Computed values

When Al3PAs2 (Imm2, no. 44) (at a pressure of 2 GPa) is calculated with PBEsol, the minimum optical phonon frequency ω_min at the Γ point (imaginary modes negative) is 88.71 cm^-1, the orientation-averaged phonon thermal conductivity at room temperature is 43.66 W m-1 K-1 and the lattice thermal conductivity (κ_xx + κ_yy + κ_zz)/3 at room temperature with one isotope per element is 43.66 W m-1 K-1.
When Ir4Cd4AlB (C2/m, no. 12) (using the Ir4In4AlB cell parameters) is calculated with r2SCAN, the minimum optical phonon frequency ω_min at the Γ point (imaginary modes negative) is 69.04 cm^-1.
We ran PET-OMat-S (machine-learned potential) on ordered Mg0.5Zn0.5S (I-42d, no. 122) and found that its minimum optical phonon frequency ω_min at the Γ point (imaginary modes negative) is 97.37 cm^-1.
We ran r2SCAN on Ir2Ga3 (P-3m1, no. 164) and found that its density of states within about 0.2 eV of the Fermi energy is 0.494 states/eV per atom.
When SrNbNO2 (P4mm) is calculated with LDA, the ΔH_f is -2.6 eV/atom.
We ran HSE06 on ZrV2Mo3 (P2/m, no. 10) and found that its density of states within about 0.4 eV of the Fermi energy is 0.768 states/eV per atom and its maximum zone-centre phonon frequency ω_max of the modelled cell is 286.8 cm^-1.
When ordered In0.8Ga0.2P (I-4, no. 82) is calculated with LDA, the atomic volume is 24 Å^3/atom.
We ran PBEsol on yttrium sesquiselenide (Y2Se3) (R-3c, no. 167) (using the Sc2Se3 cell parameters) (remark: without LO-TO splitting) and found that its highest-frequency Γ mode without LO–TO splitting is 278 cm^-1.